Simulation summary

Task: estimate the r²SCAN result for W diffusion along the (11-22)[1-100] symmetric tilt grain boundary in hcp Ru (remark: this method missed its lab check).
Answer: segregation energy from its most stable site in bulk Ru (negative if bound) -0.16 eV